Computed values

crystal; symmetry; functional; result
ordered Na0.2Li0.8I; No. 156; r²SCAN+rVV10; volume 29 Å³/atom
ordered Cs0.5Rb0.5Au; No. 164; DFT-PBE; energy of formation -0.3 eV/atom